{"formula": "CsKSn2O3", "sg": "R-3m", "xc": "DFT-HSE06", "magnetization M [μB per atom]": 0.00}
{"formula": "rhombohedral Fe6Mg11Mn6O32", "sg": "R32", "xc": "r2SCAN+U", "magnetization M [μB per atom]": 0.22}
{"formula": "Cs6AlSb3", "sg": "P21/m", "xc": "r2SCAN+rVV10", "magnetization M [μB per atom]": 0.00}
{"formula": "ZrZn4", "sg": "Fm-3m", "xc": "revTPSS", "magnetization M [μB per atom]": 0.00}
{"formula": "tetragonal BiIr3Sc2", "sg": "P4/nmm", "xc": "DFT-r2SCAN", "magnetization M [μB per atom]": 0.00}
{"formula": "cubic K2O6TaW", "sg": "Fm-3m", "xc": "DFT-r2SCAN", "magnetization M [μB per atom]": 0.00}
{"formula": "hexagonal CPtV2", "sg": "P6_3/mmc", "xc": "DFT-r2SCAN", "magnetization M [μB per atom]": 0.00}
{"formula": "monoclinic O32PdSn8Sr15", "sg": "Pm", "xc": "DFT-r2SCAN", "magnetization M [μB per atom]": 0.00}
{"formula": "rhombohedral Fe5MnSi4", "sg": "R-3m", "xc": "DFT-r2SCAN", "remark": "the magnetic order is undecided", "magnetization M [μB per atom]": 0.35}
{"formula": "tetragonal Fe2O8Sr3Ti", "sg": "P4/mmm", "xc": "r2SCAN+U", "magnetization M [μB per atom]": 0.00}
{"formula": "orthorhombic O5Sc2Zr", "sg": "Cmcm", "xc": "DFT-HSE06", "magnetization M [μB per atom]": 0.00}
{"formula": "trigonal VCr2C2H", "sg": "P-3m1", "xc": "DFT-r2SCAN", "magnetization M [μB per atom]": 0.00}